- AgMgInTe3 (space group C2221): r2SCAN+rVV10 energy of formation -0.55 eV per atom
- Rb4InHf2ZrSbO12 (space group P3m1): r²SCAN energy of formation -2.61 eV per atom
- Na3Dy4CuPd24O32 (space group R3): r²SCAN (remark: 4f moments left out) net moment 0.00 μB per atom
- Ni5Pt3 (space group R-3m, No. 166), (10-11)-oriented surface: r²SCAN adsorption energy of whole H2O in r2SCAN -0.45 eV